With RPBE, we obtain for In at the (10-12)[1-210] symmetric tilt grain boundary in hcp Ru (one solute atom per 0.69 nm²) (remark: only its sign in r2SCAN was checked against measurements) a Rice-Wang change in work of separation per solute atom, solute at its most stable site on either fracture surface (negative if embrittling) of -2.08 eV.
With HISS, we obtain for Si dangling bond with two Si and one O back bonds near the Si(001)/Al₂O₃ interface (0.6 Å into the Si from interface 1, the upper (001) face of Si against Al2O3, total charge 0, reaction: Si• + HF → Si-F + H) (remark: one path at one site in one model; a route with other bond changes is lower; the released atom ends up bonded, not free; not checked against measurements) a forward barrier height of 1.79 eV and a reverse barrier of 2.00 eV.
With a mean-field microkinetic model on optB88-vdW//rev-vdW-DF2 (worse than guessing on published processes), we obtain for thermal ALD of TiAl on Al-terminated γ-TiAl(110) using TiF₄ followed by AlH(CH₃)₂ (doses: 10 Pa for 2 s then 100 Pa for 10 s, with 5 s purges) (remark: this model missed its lab check; some by-products' volatility is assumed; saturation is unsure, as dense layers rebuild the surface; self-limited growth, off the film's composition, with solid TiC favoured; the amount may depend on the film's assumed reach; the outcome rests on a by-product's vapour pressure, which is very unsure) a net growth per cycle of aluminum at a deposition temperature of 300 °C of 19 atoms/nm² and a net growth per cycle of titanium at a deposition temperature of 300 °C of 6.4 atoms/nm².
Calculations on a Ga atom (bonded to 4 O; 3.74 Å from the defect) at interstitial H (charge -1; as H on metal; nearest metals Zn at 1.7 Å, Zn at 1.7 Å, In at 2.6 Å, Ga at 3.3 Å and Zn at 3.3 Å) in am-InGaZnO₄ with r2SCAN (remark: not checked against measurements; a learned potential made the glass; usually not the lowest form at this charge; without the cell's charged background, about 0.2 eV higher per unit of positive charge; with the core hole its sign may differ) yield an initial-state Ga 1s core-level binding energy shift relative to the Ga average in the defect-free film of 0.00 eV and an initial-state chemical shift of the Ga 1s XPS binding energy from the same atom's defect-free value of 0.03 eV.
With ωB97M-V without VV10//ωB97X-D3(BJ), we obtain for gaseous Si(CH2Ph)Cl3 (name: (benzyl)trichlorosilane) a permanent dipole moment of 1.81 D.
With r²SCAN+rVV10//rev-vdW-DF2, we obtain for HCOOH* → CHOH* + O* on Mo(110) precovered with 7.1 F/nm² (1.12 nm² cell) (remark: not checked against measurements; the layer rearranges into a higher form than its reference, and a lower one may exist) an energy change of the surface reaction, each species adsorbed on its own of -0.76 eV.
Calculations on Si-terminated fluorite CoSi2(111) with one adsorbed Si atom per cell (cut with its top layer 0.77 Å above the next (Co) layer, 147 Å² surface cell) with PBEsol + Boltzmann transport (remark: the same calculation in r2SCAN missed its lab check on pure metals) yield a degree of diffuse electron scattering, 1 - p (0 when purely specular) of 0.497, a resistivity size-effect coefficient per surface, Δρ × t, thick-film limit of 9.23 μΩ cm nm, a non-specular (diffuse) scattering cross section per defect of 23.8 Å² and a Δ(ρt)/nd with nd in nm⁻² (clean surface as reference) of 4.43 μΩ cm nm.
Calculations on β-Ga2O3 (C2/m) with Cl on 1.11% of the O sites (6.3×10²⁰ cm⁻³) (periodic array of neutral dopants, site beside 3 Ga (1 of them tetrahedral), at the undoped r2SCAN lattice, no spin-orbit coupling) with TASK on r²SCAN geometries (remark: not checked against measurements) yield a Fermi energy measured from the bottom of the conduction band of 0.773 eV.
Calculations on La on W's site in free-standing monolayer 2H-WS2 with HSE06 (remark: a lower bound, as the guest's own compounds aren't counted; not checked against measurements) yield a formation energy when neutral (W-rich, with La from double-hcp La) of 2.74 eV and a formation energy when neutral (S-rich, with La from double-hcp La) of 0.00 eV.
Calculations on C segregant at the Σ11 (113)[11̄0] STGB in fcc Rh (one solute atom per 0.84 nm²) with r2SCAN (remark: only its sign was checked against measurements) yield a Rice-Wang change in work of separation per solute atom, solute at its most stable site on either fracture surface (negative if embrittling) of -0.82 eV and a change in work of separation per unit area (solute at its most stable site on either fracture surface) of -0.16 J m⁻².
With ωB97M-V without VV10//ωB97X-D3(BJ), we obtain for gaseous Ni(N2) (name: (dinitrogen)nickel) (remark: not checked against measurements) an isotropic static electronic polarizability of 7.69 Å^3.
Calculations on the reaction Cu(P(CH3)3)(acac)* → Cu(CH3C(O)CHC(CH2)O)(P(CH3)3)* + H* on Al-terminated θ-CuAl2(001) (acac: acetylacetonate) with harmonic transition-state theory on rev-vdW-DF2 (remark: this method missed its lab check on barriers; a bond is so stretched that an adsorbate may be little more than its pieces; a reactant or product has no intact minimum) yield a base-10 logarithm of the forward reaction rate constant in s⁻¹ at 200 °C of -3.6, a base-10 logarithm of the forward reaction rate constant in s⁻¹ at 300 °C of -0.7 and a base-10 logarithm of the forward reaction rate constant in s⁻¹ at 400 °C of 1.4.
Calculations on an O atom (neighbours Ga at 1.88 Å (which has 3 O), Zn at 1.96 Å (4 O), In at 2.24 Å (5 O), Zn at 2.31 Å (4 O); 2.24 Å from the defect) at an O vacancy (charge 0; the missing O was bonded to 2 In, 1 Ga and 1 Zn; nearest metals Ga at 1.5 Å, In at 1.9 Å, Zn at 2.0 Å, In at 2.6 Å and Ga at 3.0 Å) in a-In–Ga–Zn–O with cation ratio In:Ga:Zn = 3:1:2 (1 eV broadening, energy scale calibrated to ZnO's measured peak) with r²SCAN with a full core hole (remark: such values missed their lab check; a learned potential made the glass) yield an O K-edge absorption threshold (taken at a cross-section of 0.25 Mb) of 531.70 eV, an E_centroid (O K-edge XAS, 528–548 eV) of 538.44 eV, an O K-edge XAS peak position (1st of 3 peaks) of 533.5 eV, a position of the 2nd of 3 oxygen K-edge absorption peaks of 537.2 eV and an O K-edge absorption peak energy (3rd of 3 peaks) of 544.0 eV.
With ωB97M-V//ωB97X-D3(BJ), we obtain for gaseous RuCpH⁺ (cation of: (cyclopentadienyl)hydridoruthenium) a multiplicity of the electronic ground state of 2.
Calculations on TiO₂ (rutile) ((100) film strained 50% of the way to the lattice of WO2, space group Pnnm, the ideal rutile cell's axes, single domain at 0 K and fixed strain) with r²SCAN+rVV10 with PBEsol's Born charges and ε∞ (remark: this method missed its lab check; its symmetry isn't settled; undoped rutile TiO2 comes out much too soft) yield a ΔD/(ε0 ΔE) normal to the film between E = ±1 MV/cm of 150, an induced out-of-plane polarisation at a field of 1 MV/cm of 13.23 μC/cm2 and an ESD (1 MV/cm, field normal to film) of 6.26 J/cm³.
With HSE06, we obtain for Au on C's site in C (Fd-3m) (in its lowest form at each charge) (remark: the spin is unsure; it may have changed its form) a ΔE_form (+1% strain, uniaxial stress ∥ [110], q = -1, EF at VBM, most stable orientation) of -593 meV.